Within GGA-PBEsol, BeZnSeTe [P3m1] is found to have a Θ_D (elastic) of 299.1 K.
Within GGA-PBEsol, La2LiCuZn4 [Amm2] is found to have a Θ_D (elastic) of 235.5 K.
Within HSE, MgHfAg4 [Cmmm] is found to have a Θ_D (elastic) of 219.0 K.
Within GGA-PBEsol, LuAg2GaS4 [I-4] is found to have a Θ_D (elastic) of 182.2 K.